Calculated properties

With r2SCAN, we obtain for a neutral S vacancy in Ca3Y4S8 in C2/m (S-rich) an E_form of 5.1 eV.